Calculated properties

r2SCAN predicts that double perovskite YBa2SbO6 has a net magnetic moment of 0.00 μB per atom.

r2SCAN gives PdRuLa2 (Amm2, orthorhombic) a net magnetic moment of 0.00 μB per atom.

HSE06+D3 predicts that PdTl2Se2 (Pbam, orthorhombic) has a net magnetic moment of 0.00 μB per atom.

r2SCAN predicts that AuNi2Mg3La3 (P-6, hexagonal) has a net magnetic moment of 0.00 μB per atom.

PBEsol gives InOF (Fddd, orthorhombic) a net magnetic moment of 0.00 μB per atom.

r2SCAN+rVV10 gives LiZr2Te3 (P63/mmc) a net magnetic moment of 0.05 μB per atom.

r2SCAN predicts that TiNa4O4 (P-1, triclinic) has a net magnetic moment of 0.00 μB per atom.

r2SCAN gives ZrBaRa2O5 (Ima2, orthorhombic) a net magnetic moment of 0.00 μB per atom.

r2SCAN gives Co2SmGe2 (I4/mmm, tetragonal) (remark: 4f moments left out) a net magnetic moment of 0.00 μB per atom.

r2SCAN+rVV10 gives BiBaO2I (Cmcm, orthorhombic) a net magnetic moment of 0.00 μB per atom.

r2SCAN gives BaSiAs2 (I-42d, tetragonal) a net magnetic moment of 0.00 μB per atom.

r2SCAN gives Pd4S (P-421c) a net magnetic moment of 0.00 μB per atom.

HSE06 predicts that rhombohedral AlBiO3 has a net magnetic moment of 0.00 μB per atom.

r2SCAN gives GaIrU (P-62m, hexagonal) a net magnetic moment of 0.00 μB per atom. Experimentally, it has a saturation moment per atom of 0.333 μB (Fe2P type, polycrystal, 4.2 K, spontaneous moment).

PBEsol gives KCaBi2O6 (Pmc21) a net magnetic moment of 0.00 μB per atom.

BEEF-vdW gives Sc2HCl (P3m1, trigonal) a net magnetic moment of 0.00 μB per atom.